When Ba3AsClBr2 in P4/mmm, tetragonal is calculated with DFT-LDA, the bulk modulus is 35 GPa. When GaScHf6N in P3m1, trigonal is calculated with DFT (PBEsol), the bulk modulus is 117 GPa. When InGaB2N4 in I-42m is calculated with MACE-MPA-0 (machine-learned potential), the bulk modulus is 219 GPa. When NbTa5C3 in P31m, trigonal is calculated with DFT (PBEsol), the bulk modulus is 267 GPa. We ran DFT (PBEsol) on Al2CoIr2ReTi2 in P-4m2, tetragonal and found that its bulk modulus is 235 GPa. When Ni8MnFe3 in C2/m, monoclinic is calculated with MEAM (force field), the bulk modulus is 179 GPa. We ran DFT (PBEsol) on Cr2Ca3O7 in I4/mmm, tetragonal (remark: not the ground state) and found that its bulk modulus is 172 GPa. When SiGe7 in P-4m2 is calculated with DFT (PBEsol), the bulk modulus is 72 GPa. We ran SOGGA on Heusler TiRu2Al in Fm-3m and found that its bulk modulus is 233 GPa. We ran EAM (force field) on ZrPd5Ag2 in I4/mmm and found that its bulk modulus is 132 GPa. We ran MACE-MPA-0 (machine-learned potential) on AlWV in P3m1, trigonal and found that its bulk modulus is 218 GPa. When SnMg6O8 in Fm-3m, cubic is calculated with MACE-MPA-0 (machine-learned potential), the bulk modulus is 128 GPa. We ran EAM (force field) on AgPd3 in Cmmm, orthorhombic and found that its bulk modulus is 172 GPa. We ran rigid-ion Morse (force field) on ordered Ba0.2Sr0.8O in C2/m, monoclinic and found that its bulk modulus is 71 GPa. We ran MACE-MPA-0 (machine-learned potential) on ZnCu2SiO4 in C2/m, monoclinic and found that its bulk modulus is 131 GPa. We ran r²SCAN+rVV10 on Sr2SBr2 in R-3m, rhombohedral and found that its bulk modulus is 21 GPa.